Relaxed structures from a DFT study of the reaction O-SnI3* + H2O → O-SnI2(OH)* + HI (co-reactant's ligand exchange; following O-H* + SnI4 → O-SnI3* + HI; the grafted Sn is bonded to one O and two OH of the surface) on hydroxylated β-Ga2O3(010), with 5.8 terminal OH and 5.8 bridging OH per nm²

They can include metastable forms and reference structures, such as a clean host or a free molecule. Learned potentials proposed many of the starting structures, and made any amorphous part.

A slab (Ga48H33I3O89Sn), relaxed in r2SCAN+rVV10 with the first 64 atoms held:
174
Lattice="11.595 0 0 -2.9132 11.8541 0 0 0 30" pbc="T T F"
H 0.086 2.013 6
H 5.876 2.017 6.003
H 3.481 5.823 6.08
H 9.279 5.826 6.08
H 0.776 6.104 6.14
H 6.575 6.106 6.142
H 3.143 9.469 6.338
H 8.938 9.467 6.337
O 2.661 6.245 6.365
O 8.458 6.245 6.366
O -0.102 5.953 6.536
O 5.697 5.956 6.537
O 2.764 10.25 6.752
O 8.56 10.249 6.75
O -0.211 1.915 6.909
O 5.583 1.913 6.912
H -0.789 7.461 7.335
H 5.008 7.463 7.335
H 4.661 0.448 7.402
H 10.461 0.448 7.402
H -1.98 11.414 7.382
H 3.818 11.414 7.382
H 4.384 3.201 7.571
H 10.173 3.206 7.567
Ga 0.117 4.928 8.009
Ga 5.914 4.929 8.009
Ga 2.827 6.977 7.999
Ga 8.624 6.977 8
O 1.466 0.061 8.066
O 7.263 0.061 8.067
O -1.32 7.886 8.054
O 4.477 7.888 8.054
O 1.3 11.826 8.139
O 7.098 11.827 8.137
O 1.547 3.789 8.156
O 7.344 3.789 8.156
O 4.306 3.982 8.152
O 10.102 3.982 8.155
O 1.374 8.075 8.207
O 7.172 8.075 8.207
Ga 1.709 9.922 8.244
Ga 7.506 9.922 8.243
Ga 1.116 1.959 8.26
Ga 6.912 1.959 8.261
Ga 2.921 4.041 9.534
Ga 8.717 4.042 9.535
Ga 4.236 1.048 9.645
Ga 10.034 1.049 9.644
O 2.686 2.036 9.598
O 8.483 2.036 9.598
O 0.06 5.902 9.586
O 5.857 5.903 9.587
O 2.857 5.961 9.554
O 8.654 5.961 9.555
Ga -0.029 7.827 9.558
Ga 5.768 7.827 9.558
O 0.17 9.835 9.603
O 5.967 9.835 9.604
Ga -1.381 10.825 9.586
Ga 4.416 10.825 9.586
O 2.834 9.941 9.747
O 8.632 9.941 9.747
O 0.026 1.931 9.768
O 5.823 1.93 9.769
O 4.158 3.981 11.047
O 4.513 7.874 11.046
O 1.54 3.846 11.122
O 7.336 3.863 11.136
O 9.938 3.986 11.06
Ga -0.04 4.835 11.063
Ga 5.762 4.86 11.101
Ga 2.897 7.013 11.056
Ga 8.704 7.004 11.076
O -1.284 7.879 11.055
O 1.329 8.013 11.141
O 7.129 8.008 11.134
O 4.274 0.043 11.181
O 10.067 0.048 11.188
Ga 1.326 1.868 11.217
Ga 7.123 1.879 11.216
Ga 1.544 9.986 11.211
Ga 7.349 9.991 11.209
O -1.402 11.813 11.157
O 4.393 11.819 11.154
Ga 2.982 4.041 12.544
O 2.775 2.063 12.65
Ga 8.755 4.069 12.577
O 0.055 5.891 12.568
O 5.842 5.891 12.633
O 2.822 5.957 12.561
O 8.621 5.986 12.607
Ga -0.127 7.813 12.598
Ga 5.695 7.805 12.561
O 0.091 9.8 12.646
O 5.891 9.792 12.642
Ga 4.351 1.072 12.71
Ga 10.132 1.074 12.727
O 0.159 1.92 12.73
O 5.958 1.942 12.735
O 8.558 2.075 12.651
O 2.707 9.938 12.741
O 8.513 9.922 12.735
Ga -1.478 10.811 12.713
Ga 4.321 10.806 12.701
O 10.029 4.01 14.031
O 4.265 4.052 14.028
O 4.396 7.846 14.027
O 1.589 3.864 14.13
Ga 0.029 4.852 14.059
Ga 2.818 6.971 14.084
O -1.339 7.8 14.099
O 10.059 0.033 14.239
O 4.267 0.056 14.235
Ga 7.212 1.902 14.228
O 7.405 3.93 14.197
Ga 5.861 4.929 14.215
Ga 8.637 6.98 14.164
O 7.055 7.945 14.156
O 1.269 7.951 14.159
Ga 1.434 9.978 14.218
Ga 7.241 9.971 14.213
O 4.374 11.832 14.238
Ga 1.384 1.866 14.251
O -1.445 11.815 14.266
Ga 3.112 3.988 15.455
Ga 5.541 7.867 15.499
O 0.011 1.963 15.635
O 5.813 2.018 15.618
O 8.577 2.139 15.602
O 2.777 2.161 15.63
Ga 8.938 3.995 15.577
O 0.157 5.858 15.635
O 2.69 5.873 15.603
Ga -0.171 7.854 15.635
O 0.055 9.734 15.565
O 5.827 9.704 15.575
O 8.617 5.897 15.686
O 8.531 9.878 15.68
O 2.73 9.964 15.73
Ga 4.221 1.044 15.795
Ga 10.006 1.007 15.821
H 1.72 5.89 15.835
O 5.746 5.977 15.754
Ga -1.426 10.769 15.82
Ga 4.396 10.827 15.795
H -0.07 2.751 16.205
H -0.374 5.351 16.321
H 9.135 6.422 16.376
H 2.203 10.455 16.41
H 6.223 2.274 16.463
H 8.009 10.123 16.47
O 10.367 4.055 16.842
O -1.479 7.61 16.927
H 2.303 7.691 17.045
O 4.079 4.186 17.093
O 4.32 7.634 17.053
O 1.353 7.856 17.215
O 4.428 0.022 17.276
O 10.234 0.014 17.304
O -1.227 11.554 17.424
O 4.536 11.583 17.422
H 1.314 8.774 17.511
H 0.851 0.061 17.75
H 4.501 8.31 17.725
H 0.623 11.74 17.655
H 6.459 11.719 17.726
H 6.597 0.028 17.763
H 3.762 3.669 17.845
H 10.065 4.055 17.756
Sn 5.323 5.8 17.776
H -1.166 7.552 17.833
I 7.151 3.704 18.362
I 7.188 7.748 18.571
I 3.732 5.784 20.026

A slab (Ga48H33I3O89Sn), relaxed in r2SCAN+rVV10 with the first 64 atoms held:
174
Lattice="11.595 0 0 -2.9132 11.8541 0 0 0 30" pbc="T T F"
H 0.086 2.013 6
H 5.876 2.017 6.003
H 3.481 5.823 6.08
H 9.279 5.826 6.08
H 0.776 6.104 6.14
H 6.575 6.106 6.142
H 3.143 9.469 6.338
H 8.938 9.467 6.337
O 2.661 6.245 6.366
O 8.458 6.245 6.366
O -0.102 5.953 6.536
O 5.697 5.956 6.538
O 8.56 10.249 6.75
O 2.764 10.25 6.752
O -0.211 1.915 6.909
O 5.583 1.913 6.912
H -0.789 7.461 7.334
H 5.008 7.463 7.335
H 4.661 0.448 7.402
H 10.461 0.448 7.402
H -1.98 11.414 7.382
H 3.818 11.414 7.382
H 4.384 3.201 7.571
H 10.173 3.206 7.567
Ga 0.117 4.928 8.009
Ga 5.914 4.929 8.009
Ga 2.827 6.977 7.999
Ga 8.624 6.977 8
O 1.466 0.061 8.066
O 7.262 0.062 8.067
O -1.32 7.886 8.054
O 4.476 7.888 8.054
O 1.3 11.826 8.138
O 7.098 11.827 8.137
O 1.547 3.789 8.156
O 7.344 3.789 8.156
O 4.306 3.982 8.152
O 10.102 3.982 8.155
O 1.374 8.075 8.206
O 7.172 8.075 8.206
Ga 1.709 9.922 8.244
Ga 7.506 9.922 8.244
Ga 1.116 1.959 8.26
Ga 6.912 1.959 8.261
Ga 2.921 4.041 9.534
Ga 8.717 4.042 9.535
Ga 4.236 1.048 9.644
Ga 10.034 1.049 9.644
O 2.686 2.036 9.598
O 8.483 2.036 9.598
O 0.06 5.902 9.586
O 5.857 5.903 9.587
O 2.857 5.961 9.554
O 8.654 5.961 9.554
Ga -0.03 7.827 9.558
Ga 5.768 7.827 9.558
O 0.17 9.834 9.603
O 5.967 9.835 9.604
Ga -1.381 10.825 9.586
Ga 4.416 10.825 9.586
O 2.834 9.941 9.747
O 8.632 9.941 9.747
O 0.026 1.931 9.768
O 5.823 1.93 9.769
O 4.158 3.986 11.05
O -1.294 7.887 11.036
O 4.51 7.873 11.046
O 1.542 3.847 11.13
O 7.338 3.855 11.138
O 9.941 3.979 11.055
Ga -0.04 4.835 11.067
Ga 5.767 4.859 11.102
Ga 2.894 7.011 11.056
Ga 8.699 7.001 11.074
O 1.327 8.019 11.134
O 7.127 8.007 11.138
O 10.068 0.046 11.186
O 4.275 0.05 11.188
Ga 1.328 1.872 11.219
Ga 7.125 1.875 11.215
Ga 1.544 9.995 11.207
Ga 7.346 9.99 11.211
O -1.402 11.819 11.153
O 4.395 11.815 11.155
Ga 2.992 4.047 12.554
Ga 8.77 4.053 12.578
O 0.038 5.904 12.563
O 5.846 5.887 12.634
O 2.809 5.963 12.566
O 8.618 5.971 12.597
Ga -0.134 7.825 12.564
Ga 5.684 7.802 12.565
O 0.088 9.817 12.638
O 5.889 9.789 12.649
Ga 4.351 1.069 12.728
Ga 10.144 1.062 12.73
O 0.168 1.914 12.74
O 5.966 1.927 12.741
O 2.778 2.067 12.66
O 8.565 2.057 12.653
O 2.704 9.943 12.74
O 8.505 9.939 12.738
Ga -1.485 10.819 12.709
Ga 4.322 10.803 12.703
O 4.274 4.037 14.033
O 10.06 3.995 14.018
O 4.393 7.841 14.027
O -1.416 7.872 14.019
O 1.603 3.896 14.149
Ga 0.044 4.887 14.078
Ga 2.784 7 14.075
O 1.229 7.969 14.125
O 10.06 0.014 14.241
Ga 7.224 1.895 14.229
O 7.433 3.923 14.189
Ga 5.873 4.907 14.21
Ga 8.612 6.957 14.15
O 7.054 7.948 14.159
Ga 1.427 9.979 14.215
Ga 7.247 9.952 14.228
O 4.276 0.055 14.263
Ga 1.399 1.888 14.259
O -1.427 11.827 14.263
O 4.363 11.812 14.257
Ga 3.111 4.028 15.473
Ga 5.534 7.833 15.508
Ga -0.287 7.862 15.524
O 5.829 2.038 15.61
O 8.591 2.125 15.6
O 2.79 2.188 15.638
Ga 8.981 3.982 15.569
O 2.758 5.908 15.577
O 0.098 5.964 15.571
O 0.06 9.713 15.588
O 5.823 9.675 15.606
O 0.035 1.94 15.654
O 8.675 5.896 15.685
O 5.869 5.951 15.748
O 2.754 9.825 15.69
O 8.554 9.89 15.717
Ga 10.021 1 15.81
Ga 4.231 1.067 15.816
Ga -1.396 10.807 15.817
Ga 4.375 10.781 15.788
H -0.084 2.75 16.197
H -0.339 5.472 16.306
H 3.189 6.414 16.307
H 9.198 6.4 16.378
H 6.237 2.304 16.453
H 2.229 10.093 16.468
H 8.019 10.211 16.476
O 10.421 4.014 16.809
O 4.329 7.41 17.015
O -1.273 7.497 17.033
O 4.11 4.233 17.107
O 4.503 0.124 17.325
O 7.294 11.839 17.289
O 4.412 11.517 17.45
O -1.202 11.562 17.433
H -1.655 8.237 17.514
H 0.901 0.141 17.727
H 6.459 0.059 17.652
H 10.147 4.051 17.731
H 4.075 8.117 17.693
H 6.435 11.714 17.718
H 0.729 11.786 17.737
Sn 5.468 5.769 17.79
H 3.789 3.728 17.865
I 7.26 3.675 18.347
H 4.075 10.099 18.45
I 7.245 7.802 18.56
O 3.686 9.238 18.734
H 4.087 9.012 19.579
I 3.991 5.694 20.13

A slab (Ga48H32I2O89Sn), relaxed in r2SCAN+rVV10 with the first 64 atoms held:
172
Lattice="11.595 0 0 -2.9132 11.8541 0 0 0 30" pbc="T T F"
H 0.086 2.013 6
H 5.876 2.017 6.003
H 3.481 5.823 6.08
H 9.279 5.826 6.08
H 0.776 6.104 6.14
H 6.575 6.106 6.142
H 3.143 9.469 6.338
H 8.938 9.467 6.337
O 2.661 6.245 6.365
O 8.458 6.245 6.366
O -0.102 5.953 6.536
O 5.697 5.956 6.537
O 2.764 10.25 6.752
O 8.56 10.249 6.75
O -0.211 1.915 6.909
O 5.583 1.913 6.912
H -0.789 7.461 7.335
H 5.008 7.463 7.335
H 4.661 0.448 7.402
H 10.461 0.448 7.402
H -1.98 11.414 7.382
H 3.818 11.414 7.382
H 4.384 3.201 7.571
H 10.173 3.206 7.567
Ga 0.117 4.928 8.009
Ga 5.914 4.929 8.009
Ga 2.827 6.977 7.999
Ga 8.624 6.977 8
O 1.466 0.061 8.066
O 7.263 0.061 8.067
O -1.32 7.886 8.054
O 4.477 7.888 8.054
O 1.3 11.826 8.139
O 7.098 11.827 8.137
O 1.547 3.789 8.156
O 7.344 3.789 8.156
O 4.306 3.982 8.152
O 10.102 3.982 8.155
O 1.374 8.075 8.207
O 7.172 8.075 8.207
Ga 1.709 9.922 8.244
Ga 7.506 9.922 8.243
Ga 1.116 1.959 8.26
Ga 6.912 1.959 8.261
Ga 2.921 4.041 9.534
Ga 8.717 4.042 9.535
Ga 4.236 1.048 9.645
Ga 10.034 1.049 9.644
O 2.686 2.036 9.598
O 8.483 2.036 9.598
O 0.06 5.902 9.586
O 5.857 5.903 9.587
O 2.857 5.961 9.554
O 8.654 5.961 9.555
Ga -0.029 7.827 9.558
Ga 5.768 7.827 9.558
O 0.17 9.835 9.603
O 5.967 9.835 9.604
Ga -1.381 10.825 9.586
Ga 4.416 10.825 9.586
O 2.834 9.941 9.747
O 8.632 9.941 9.747
O 0.026 1.931 9.768
O 5.823 1.93 9.769
O 4.152 3.98 11.046
O -1.291 7.88 11.039
O 4.505 7.883 11.043
O 1.537 3.849 11.129
O 7.341 3.85 11.138
O 9.938 3.981 11.068
Ga -0.045 4.84 11.074
Ga 5.767 4.84 11.076
Ga 2.897 7.01 11.06
Ga 8.698 6.999 11.074
O 1.328 8.014 11.137
O 7.129 8.012 11.133
O 10.074 0.047 11.186
O 4.274 0.052 11.19
Ga 1.324 1.871 11.222
Ga 7.13 1.874 11.217
Ga 1.545 9.996 11.21
Ga 7.35 9.993 11.21
O -1.402 11.819 11.155
O 4.396 11.814 11.155
Ga 2.972 4.046 12.544
Ga 8.78 4.047 12.61
O 0.033 5.89 12.584
O 5.836 5.897 12.586
O 2.809 5.965 12.575
O 8.615 5.972 12.597
Ga -0.124 7.817 12.563
Ga 5.686 7.811 12.555
O 0.098 9.814 12.639
O 5.892 9.793 12.648
Ga 4.353 1.075 12.728
Ga 10.149 1.058 12.734
O 0.164 1.927 12.746
O 5.974 1.919 12.741
O 8.571 2.048 12.654
O 2.773 2.066 12.664
O 2.709 9.937 12.74
O 8.513 9.943 12.736
Ga -1.473 10.819 12.712
Ga 4.324 10.804 12.704
O 4.266 4.033 14.002
O 4.396 7.835 14.041
O -1.392 7.883 14.02
O 10.007 4.01 14.094
Ga 0.007 4.861 14.102
Ga 5.875 4.878 14.113
Ga 2.794 6.98 14.097
Ga 8.63 6.979 14.133
O 1.25 7.961 14.141
O 7.064 7.963 14.13
O 10.071 0.016 14.25
Ga 7.239 1.87 14.233
O 1.6 3.902 14.162
O 7.424 3.907 14.164
Ga 1.445 9.983 14.218
Ga 7.255 9.959 14.227
O 4.286 0.059 14.264
Ga 1.397 1.895 14.269
O -1.426 11.835 14.265
O 4.371 11.794 14.263
Ga 3.135 4.017 15.461
Ga 5.572 7.822 15.485
Ga -0.248 7.859 15.517
O 5.829 2.029 15.595
O 8.579 2.112 15.611
O 0.114 5.947 15.59
O 2.805 5.902 15.624
O 5.922 5.95 15.62
O 0.071 9.721 15.572
O 5.836 9.655 15.621
O 0.029 1.962 15.664
O 2.799 2.189 15.653
Ga 8.845 4.009 15.672
O 8.696 5.972 15.682
O 2.756 9.84 15.722
O 8.557 9.876 15.716
Ga 10.016 1.014 15.818
Ga 4.244 1.06 15.824
Ga -1.394 10.796 15.808
Ga 4.392 10.779 15.817
H -0.098 2.772 16.202
H -0.361 5.476 16.314
H 6.193 2.513 16.352
H 3.281 6.353 16.354
H 9.233 6.458 16.366
H 2.217 10.193 16.46
H 8.024 10.237 16.462
O 10.335 4.027 16.866
O 4.271 4.204 17.029
O 7.285 4.049 17.141
O 4.542 7.284 17.129
O -1.174 7.538 17.069
O 4.467 0.078 17.319
O 7.315 11.819 17.275
O -1.225 11.523 17.441
O 4.497 11.548 17.438
H -1.523 8.309 17.525
Sn 5.866 5.518 17.6
H 0.86 0.068 17.737
H 6.452 11.669 17.695
H 0.675 11.758 17.703
H 3.621 11.823 17.742
H 4.014 3.687 17.806
H 10.136 4.136 17.799
H 4.451 7.94 17.832
H 7.519 3.512 17.909
I 7.449 7.544 18.627
I 5.216 4.526 20.107

A slab (Ga48H32I2O89Sn), relaxed in r2SCAN+rVV10 with the first 64 atoms held:
172
Lattice="11.595 0 0 -2.9132 11.8541 0 0 0 30" pbc="T T F"
H 0.086 2.013 6
H 5.876 2.017 6.003
H 3.481 5.823 6.08
H 9.279 5.826 6.08
H 0.776 6.104 6.14
H 6.575 6.106 6.142
H 3.143 9.469 6.338
H 8.938 9.467 6.337
O 2.661 6.245 6.365
O 8.458 6.245 6.366
O -0.102 5.953 6.536
O 5.697 5.956 6.537
O 2.764 10.25 6.752
O 8.56 10.249 6.75
O -0.211 1.915 6.909
O 5.583 1.913 6.912
H -0.789 7.461 7.335
H 5.008 7.463 7.335
H 4.661 0.448 7.402
H 10.461 0.448 7.402
H -1.98 11.414 7.382
H 3.818 11.414 7.382
H 4.384 3.201 7.571
H 10.173 3.206 7.567
Ga 0.117 4.928 8.009
Ga 5.914 4.929 8.009
Ga 2.827 6.977 7.999
Ga 8.624 6.977 8
O 1.466 0.061 8.066
O 7.263 0.061 8.067
O -1.32 7.886 8.054
O 4.477 7.888 8.054
O 1.3 11.826 8.139
O 7.098 11.827 8.137
O 1.547 3.789 8.156
O 7.344 3.789 8.156
O 4.306 3.982 8.152
O 10.102 3.982 8.155
O 1.374 8.075 8.207
O 7.172 8.075 8.207
Ga 1.709 9.922 8.244
Ga 7.506 9.922 8.243
Ga 1.116 1.959 8.26
Ga 6.912 1.959 8.261
Ga 2.921 4.041 9.534
Ga 8.717 4.042 9.535
Ga 4.236 1.048 9.645
Ga 10.034 1.049 9.644
O 2.686 2.036 9.598
O 8.483 2.036 9.598
O 0.06 5.902 9.586
O 5.857 5.903 9.587
O 2.857 5.961 9.554
O 8.654 5.961 9.555
Ga -0.029 7.827 9.558
Ga 5.768 7.827 9.558
O 0.17 9.835 9.603
O 5.967 9.835 9.604
Ga -1.381 10.825 9.586
Ga 4.416 10.825 9.586
O 2.834 9.941 9.747
O 8.632 9.941 9.747
O 0.026 1.931 9.768
O 5.823 1.93 9.769
O 4.153 3.98 11.047
O -1.292 7.877 11.038
O 4.505 7.883 11.046
O 1.54 3.849 11.131
O 7.339 3.852 11.139
O 9.937 3.985 11.069
Ga -0.044 4.839 11.074
Ga 5.766 4.843 11.079
Ga 2.899 7.004 11.064
Ga 8.696 6.997 11.075
O 1.329 8.009 11.137
O 7.128 8.012 11.134
O 4.394 11.82 11.149
O 4.276 0.048 11.186
O 10.073 0.047 11.186
Ga 1.323 1.872 11.222
Ga 7.129 1.88 11.219
Ga 1.545 9.991 11.207
Ga 7.352 9.992 11.21
O -1.401 11.819 11.155
Ga 2.98 4.04 12.551
Ga 8.782 4.05 12.615
O 0.039 5.886 12.586
O 5.831 5.902 12.588
O 2.82 5.959 12.582
O 8.608 5.976 12.603
Ga -0.125 7.811 12.561
Ga 5.683 7.815 12.56
O 0.096 9.808 12.633
O 5.892 9.796 12.648
Ga 4.351 1.068 12.724
Ga 10.147 1.063 12.731
O 0.165 1.929 12.747
O 5.967 1.923 12.749
O 2.773 2.062 12.662
O 8.57 2.052 12.651
O 2.711 9.931 12.735
O 8.513 9.944 12.736
Ga -1.472 10.818 12.71
Ga 4.322 10.805 12.69
O 4.29 4.003 14.01
O 4.393 7.848 14.048
O -1.39 7.885 14.017
O 10.007 4.013 14.096
Ga 0.013 4.856 14.104
Ga 5.882 4.886 14.118
Ga 2.798 6.976 14.103
Ga 8.626 6.992 14.135
O 1.254 7.959 14.139
O 7.058 7.979 14.138
O 4.272 0.039 14.247
O 10.076 0.02 14.248
Ga 7.232 1.891 14.234
O 1.611 3.898 14.166
O 7.419 3.899 14.161
Ga 1.44 9.97 14.209
Ga 7.25 9.966 14.224
O 4.384 11.801 14.238
Ga 1.404 1.895 14.268
O -1.43 11.833 14.265
Ga 3.155 4.011 15.469
Ga 5.563 7.832 15.5
Ga -0.248 7.853 15.517
O 8.585 2.118 15.613
O 2.826 2.18 15.646
O 0.126 5.949 15.586
O 2.82 5.892 15.624
O 5.934 5.967 15.611
O 0.065 9.716 15.565
O 5.821 9.671 15.645
O 5.909 1.911 15.731
O 0.048 1.963 15.671
Ga 8.853 4.024 15.69
O 8.711 5.988 15.681
O 2.746 9.847 15.735
O 8.549 9.874 15.711
Ga 4.25 1.032 15.814
Ga 10.029 1.029 15.808
Ga -1.399 10.79 15.802
Ga 4.374 10.788 15.782
H -0.103 2.785 16.193
H -0.34 5.47 16.314
H 6.464 1.472 16.416
H 3.301 6.344 16.354
H 9.247 6.475 16.366
H 2.188 10.237 16.445
H 8.019 10.215 16.466
O 10.383 4.025 16.84
O 4.298 4.204 17.023
O 4.531 7.269 17.122
O -1.169 7.535 17.072
O 7.439 4.15 17.177
O 4.345 11.827 17.279
O 7.3 11.834 17.271
O 1.497 11.851 17.292
O -1.244 11.505 17.443
H 7.254 3.269 17.527
H -1.519 8.303 17.533
Sn 5.913 5.497 17.585
H 0.854 0.081 17.73
H 0.607 11.701 17.663
H 3.503 11.704 17.744
H 6.445 11.718 17.71
H 4.09 3.633 17.775
H 10.159 4.082 17.774
H 4.427 7.906 17.839
I 7.418 7.603 18.588
I 5.265 4.519 20.089

A slab (Ga48H32I2O89Sn), relaxed in r2SCAN+rVV10 with the first 64 atoms held:
172
Lattice="11.595 0 0 -2.9132 11.8541 0 0 0 30" pbc="T T F"
H 0.086 2.013 6
H 5.876 2.017 6.003
H 3.481 5.823 6.08
H 9.279 5.826 6.08
H 0.776 6.104 6.14
H 6.575 6.106 6.142
H 3.143 9.469 6.338
H 8.938 9.467 6.337
O 2.661 6.245 6.365
O 8.458 6.245 6.366
O -0.102 5.953 6.536
O 5.697 5.956 6.537
O 2.764 10.25 6.752
O 8.56 10.249 6.75
O -0.211 1.915 6.909
O 5.583 1.913 6.912
H -0.789 7.461 7.335
H 5.008 7.463 7.335
H 4.661 0.448 7.402
H 10.461 0.448 7.402
H -1.98 11.414 7.382
H 3.818 11.414 7.382
H 4.384 3.201 7.571
H 10.173 3.206 7.567
Ga 0.117 4.928 8.009
Ga 5.914 4.929 8.009
Ga 2.827 6.977 7.999
Ga 8.624 6.977 8
O 1.466 0.061 8.066
O 7.263 0.061 8.067
O -1.32 7.886 8.054
O 4.477 7.888 8.054
O 1.3 11.826 8.139
O 7.098 11.827 8.137
O 1.547 3.789 8.156
O 7.344 3.789 8.156
O 4.306 3.982 8.152
O 10.102 3.982 8.155
O 1.374 8.075 8.207
O 7.172 8.075 8.207
Ga 1.709 9.922 8.244
Ga 7.506 9.922 8.243
Ga 1.116 1.959 8.26
Ga 6.912 1.959 8.261
Ga 2.921 4.041 9.534
Ga 8.717 4.042 9.535
Ga 4.236 1.048 9.645
Ga 10.034 1.049 9.644
O 2.686 2.036 9.598
O 8.483 2.036 9.598
O 0.06 5.902 9.586
O 5.857 5.903 9.587
O 2.857 5.961 9.554
O 8.654 5.961 9.555
Ga -0.029 7.827 9.558
Ga 5.768 7.827 9.558
O 0.17 9.835 9.603
O 5.967 9.835 9.604
Ga -1.381 10.825 9.586
Ga 4.416 10.825 9.586
O 2.834 9.941 9.747
O 8.632 9.941 9.747
O 0.026 1.931 9.768
O 5.823 1.93 9.769
O -1.288 7.886 11.039
O 1.541 3.851 11.133
O 7.338 3.853 11.132
O 4.153 3.984 11.051
O 9.945 3.977 11.052
Ga -0.04 4.839 11.07
Ga 5.764 4.854 11.09
Ga 2.901 7.005 11.064
Ga 8.699 7.011 11.066
O 4.512 7.874 11.055
O 1.333 8.017 11.136
O 7.126 8.008 11.144
O 4.278 0.05 11.188
O 10.069 0.045 11.184
Ga 1.326 1.87 11.22
Ga 7.124 1.874 11.213
Ga 1.55 9.994 11.211
Ga 7.346 9.987 11.213
O -1.401 11.817 11.154
O 4.392 11.816 11.154
O 8.568 2.059 12.648
Ga 2.98 4.046 12.557
Ga 8.773 4.05 12.571
O 0.051 5.905 12.568
O 5.838 5.883 12.618
O 2.827 5.97 12.585
O 8.618 5.966 12.58
Ga -0.116 7.824 12.562
Ga 5.673 7.803 12.595
O 0.093 9.815 12.644
O 5.896 9.792 12.645
Ga 4.348 1.074 12.724
Ga 10.146 1.064 12.724
O 0.166 1.918 12.739
O 5.96 1.939 12.738
O 2.767 2.059 12.658
O 2.71 9.935 12.744
O 8.508 9.944 12.744
Ga -1.48 10.819 12.711
Ga 4.327 10.801 12.702
O 4.258 3.972 14.022
O 10.062 4.018 14.018
O -1.409 7.864 14.011
Ga 0.057 4.9 14.09
Ga 2.833 7.02 14.095
Ga 8.617 6.955 14.12
O 4.438 7.86 14.087
O 1.25 7.971 14.143
O 10.067 0.029 14.24
Ga 7.224 1.894 14.219
O 1.596 3.886 14.163
O 7.434 3.916 14.17
Ga 5.848 4.86 14.156
O 7.075 7.953 14.167
Ga 1.436 9.973 14.223
Ga 7.24 9.968 14.228
O 4.362 11.824 14.239
O 4.274 0.053 14.255
Ga 1.4 1.892 14.261
O -1.425 11.831 14.267
Ga 3.126 4.023 15.493
Ga -0.302 7.869 15.524
O 8.59 2.136 15.6
Ga 8.973 3.983 15.555
O 2.721 5.88 15.563
O 0.065 5.983 15.592
Ga 5.66 7.846 15.596
O 0.043 9.71 15.591
O 5.824 9.717 15.582
O 0.039 1.937 15.661
O 5.852 2.043 15.656
O 2.805 2.186 15.66
O 5.716 5.882 15.656
O 8.642 5.904 15.677
O 2.727 9.887 15.737
O 8.533 9.905 15.742
Ga 10.016 1.006 15.812
Ga 4.249 1.062 15.808
Ga -1.41 10.81 15.816
Ga 4.373 10.801 15.789
H -0.077 2.755 16.191
H -0.363 5.463 16.318
H 3.11 6.389 16.313
H 9.219 6.391 16.333
H 6.372 1.999 16.475
H 2.188 10.289 16.454
H 7.993 10.292 16.472
O 10.424 4.037 16.795
O 4.201 7.408 16.995
O -1.379 7.556 17.016
O 4.032 4.31 17.193
O 4.453 0.064 17.302
H 7.633 7.339 17.255
O 7.294 11.841 17.289
O 6.694 7.534 17.373
O -1.216 11.535 17.449
O 4.454 11.696 17.355
H -1.668 8.342 17.49
H 0.891 0.121 17.745
H 10.156 4.039 17.718
Sn 5.497 5.826 17.681
H 3.998 8.048 17.689
H 6.425 11.695 17.698
H 0.655 11.758 17.68
H 3.572 11.794 17.743
H 3.909 3.644 17.88
I 7.355 3.88 18.361
I 4.537 6.22 20.204
